Calculated properties

Calculations on triclinic InGaTeS$_5$ in P1 with WC (remark: doubtful: it includes the strain energy of another functional's geometry) yield an energy of mixing from In2TeS5 and Ga2TeS5 in the P1 structure of 1.538 meV/atom.